Computed values

| compound | space group | method | total magnetic moment per atom [μB per atom] |
|---|---|---|---|
| Hg5Te4Se | R3m | r2SCAN+rVV10 | 0.00 |